Computed values

r²SCAN gives AgNbO3 (R3c) a r²SCAN energy gap without spin-orbit interaction of 2.41 eV. Experimentally, AgNbO3 (phase not stated) has a band gap of 2.9 eV.
r²SCAN predicts that PaCuPO (P4/nmm) has a Re ε_r at 633 nm wavelength of 14 and an optical dielectric constant (imaginary part, 633 nm) of 14.
r²SCAN predicts that BaInGa (P-6m2) has a bare intraband plasma frequency ħω_p of 2.99 eV, a minimum unscreened plasma energy over polarizations of 1.77 eV, a lowest bulk plasmon energy of 9.97 eV, an α_s (opaque sample) of 53 %, a VLT (10 nm film) of 44 % and a hyperbolic window width of 0.00 eV.
r²SCAN gives LaIrPdGe2 (P4/nmm) a V_zz at the La nucleus of 5.65 ×10²¹ V/m², a η_Q(La) of 0.00, a modulus of the lanthanum nuclear quadrupole coupling e²Qq/h of 28.1 MHz, a highest nuclear quadrupole resonance frequency of lanthanum of 6.03 MHz, a V_zz at the Pd nucleus of 5.46 ×10²¹ V/m² and a η_Q(Pd) of 0.00.